| crystal | case | functional | remark | quadrupole interaction constant C_Q of the ⁷¹Ga nucleus [MHz] | electric field gradient asymmetry parameter |
|---|---|---|---|---|---|
| amorphous In-Ga-Zn oxide (In:Ga:Zn = 2:3:1) | Ga atom (neighbours O at 1.79, 1.84, 1.88 and 1.89 Å; nearest metal Ga at 2.96 Å; 1.93 Å from the defect) at an O vacancy (charge +2; the missing O was bonded to 1 In and 2 Ga; nearest metals Ga at 1.9 Å, Ga at 2.3 Å, In at 2.5 Å, In at 3.0 Å and Ga at 3.2 Å) | LAK on r2SCAN geometries | such values missed their lab check; a learned potential made the glass | 19.7 | 0.41 |